Computed values

RPBE on rescaled r²SCAN geometries gives a freestanding NW (wire axis ∥ [110], D = 0.48 nm) of Cu (copper) (space group Fm-3m) (4 atoms per unit cell) (remark: not checked against measurements) an excess energy over the bulk crystal (0 K) of 0.797 eV/atom and an excess energy per nominal surface area (0 K) of 1.27 J/m².
r²SCAN on rescaled PBEsol geometries predicts that a freestanding 0.45-nm-thick (111)-oriented thin film of Pt (platinum) (space group Fm-3m) (2 monolayers) (remark: not checked against measurements) has an excess energy over the bulk crystal (0 K) of 0.731 eV/atom and an excess energy per nominal surface area (0 K) of 1.74 J/m².